Simulation summary

ordered WNbSi1.5Ge0.5 (Pm, No. 6) was studied in LDA (remark: doubtful: it includes the strain energy of another functional's geometry), where its formation energy equals -0.2 eV/atom.
Within r²SCAN, CaZnAl (P-62m, No. 189) is found to have a room-temperature resistivity of 21 μΩ cm.
ScAgSSe (Cm, No. 8) (-2% biaxial strain in the (010) plane) was studied in PBEsol on HSE06 bands + SOC, where its directionally averaged electron mobility at 300 K equals 59.00 cm2/V·s, its 300 K electron mobility averaged within the strain plane equals 52.02 cm2/V·s, its μn (300 K, normal to strain plane) equals 72.97 cm2/V·s, its directionally averaged hole mobility at 300 K equals 130.2 cm2/V·s, its average hole mobility in the strained plane at 300 K equals 91.95 cm2/V·s and its μh (300 K, perpendicular to the strained plane) equals 206.8 cm2/V·s.
Within vdW-DF-C09, ScZr3Al2 (P-4m2, No. 115) is found to have a density of states N(E) averaged over approximately EF ± 0.2 eV of 0.843 states/eV per atom.
Within HSE06+D3, ScAlCl6 (C2, No. 5) is found to have a computed lowest direct bandgap of 5.451 eV.
Within HSE06+D3, sodium hexachlorozirconate (R-3, No. 148) is found to have an a-axis length of 6.874 Å, a unit cell dimension c of 17.55 Å, a crystal density of 2.427 g/cm^3 and an average distance from each atom to its closest neighbor of 2.544 Å. Experiment gives Na2ZrCl6 (P-3m1) a density of 2.43 g/cm³ (298 K).
MgHg3RhNi (C2/m) (at 12 GPa) was studied in mBEEF, where its V/N equals 18 Å3/atom.
Within r²SCAN, Sc2AgC (R-3m, No. 166) is found to have a formation energy of -0.5 eV/atom.
Within r2SCAN+rVV10+SOC, Cs2HgClBr3 (Immm, No. 71) (+0.5% biaxial strain in the (100) plane) is found to have a computed Eg of 1.4 eV.
MgPdTe (F-43m) was studied in PBEsol, where its V/N equals 21 Å3/atom.
ordered Co2Si0.5Ge0.5 (P4/mmm, No. 123) was studied in HSE06 (remark: doubtful: the cells may be in different spin or electronic states, so their differences needn't come from the stated change), where its V/N equals 13 Å3/atom.
Within optB88-vdW, K2ScF5 (P4/mmm) is found to have a CBM effective mass of 0.63 m0.
AuGaS2 (I-42d, No. 122) was studied in rSCAN, where its hole effective mass (harmonic mean over directions) equals 0.195 m0.
Within GW (G0W0 from HSE06), TlCu2InCl6 (R-3) is found to have a computed lowest direct bandgap of 3.525 eV.
Ga3NPSb (P3m1, No. 156) (+0.75% shear strain between [0001] and [11-20]) was studied in PBEsol, where its density of states N(E) averaged over approximately EF ± 0.2 eV equals 0.179 states/eV per atom, its total energy per atom referenced to zero strain equals 0.100 meV/atom and its σ_shear equals 0.221 GPa.
Within PBEsol, Pd6AgAu3In2 (Cm) is found to have a crystal density of 13.52 g/cm^3, an average distance from each atom to its closest neighbor of 2.765 Å, an a-axis length of 8.370 Å, a lattice parameter b of 7.453 Å, a unit cell dimension c of 6.518 Å and a β (conventional cell) of 108.8 °.